Simulation summary

1. LuMnNO (P4/mmm, tetragonal): PET-OMat-S (machine-learned potential) (remark: not the ground state) bulk modulus 158 GPa
2. Mg8In (I4/mmm): PET-OMat-S (machine-learned potential) bulk modulus 35 GPa
3. CoCu3 (R-3m): EAM (force field) bulk modulus 134 GPa
4. ordered Pd₃In₁.₅Ga₀.₅Tl (Cmmm, orthorhombic): GGA-PBEsol bulk modulus 127 GPa
5. TiIrRhIn (I-4m2, tetragonal): GGA-PBEsol bulk modulus 216 GPa
6. Ca₂MgPAs (Cmc2₁, orthorhombic): GGA-PBEsol bulk modulus 50 GPa
7. ordered YSc₀.₅Al₀.₅N₂ (R3m, rhombohedral): PET-OMAD-S (machine-learned potential) bulk modulus 186 GPa
8. ordered PbCdSe₀.₅S₀.₅Te (Pm, monoclinic): GGA-PBEsol bulk modulus 52 GPa
9. La2FeNiO6 (R-3): GGA-PBEsol bulk modulus 187 GPa
10. ordered GaP₀.₅As₀.₂₅Sb₀.₂₅ (P3m1, trigonal): PET-OMat-S (machine-learned potential) bulk modulus 60 GPa
11. TaRu₅Al₄ (P4/mmm, tetragonal): PET-OMat-S (machine-learned potential) bulk modulus 203 GPa
12. Ca₂Os₂Si₂C (C2/m, monoclinic): PET-OMat-S (machine-learned potential) bulk modulus 102 GPa